formula & symmetry & case & functional & result \\
\hline
KNaGa2Sb8 & Pmn21 & temperature: 600, bands: hse06, carriers: electrons, doping: 19 & AMSET without the carriers' screening of phonons (r2SCAN's bands fitted to HSE06's, with spin-orbit coupling) & 1/τ$_{POP}$ (electrons, pure crystal, 600 K) 54.5 per ps; Seebeck coefficient calculated with AMSET at 600 K and an electron concentration of 10¹⁹ cm⁻³ -375 μV K⁻¹ \\
Ga2SbP & I-42d & temperature: 600, carriers: electrons, doping: 19 & r2SCAN & 1/τ$_{POP}$ (electrons, pure crystal, 600 K) 16.6 per ps; electron deformation potential 4.2 eV; electronic contribution to the dielectric constant as entered in AMSET 12.1 \\
MgSb2I2 & R3m & temperature: 600, bands: hse06, carriers: electrons, doping: 19 & AMSET without the carriers' screening of phonons (r2SCAN's bands fitted to HSE06's, with spin-orbit coupling) & 1/τ$_{POP}$ (electrons, pure crystal, 600 K) 84.1 per ps; Seebeck coefficient calculated with AMSET at 600 K and an electron concentration of 10¹⁹ cm⁻³ -453 μV K⁻¹ \\
CuCdAuSiTe$_{4}$ & I-4, #82 & temperature: 600, bands: hse06, carriers: electrons, doping: 19 & AMSET without the carriers' screening of phonons (r2SCAN's bands fitted to HSE06's, with spin-orbit coupling) & 1/τ$_{POP}$ (electrons, pure crystal, 600 K) 32.3 per ps; Seebeck coefficient calculated with AMSET at 600 K and an electron concentration of 10¹⁹ cm⁻³ -243 μV K⁻¹ \\
Zn$_{2}$BiSb$_{3}$ & P4$_{1}$, #76 & temperature: 600, bands: hse06, carriers: electrons, doping: 19 & AMSET without the carriers' screening of phonons (r2SCAN's bands fitted to HSE06's, with spin-orbit coupling) & 1/τ$_{POP}$ (electrons, pure crystal, 600 K) 14.8 per ps; Seebeck coefficient calculated with AMSET at 600 K and an electron concentration of 10¹⁹ cm⁻³ -467 μV K⁻¹ \\
CdZnSb$_{2}$ & Pca2$_{1}$, #29 & temperature: 600, bands: hse06, carriers: electrons, doping: 19 & AMSET without the carriers' screening of phonons (r2SCAN's bands fitted to HSE06's, with spin-orbit coupling) & 1/τ$_{POP}$ (electrons, pure crystal, 600 K) 27.4 per ps; Seebeck coefficient calculated with AMSET at 600 K and an electron concentration of 10¹⁹ cm⁻³ -323 μV K⁻¹ \\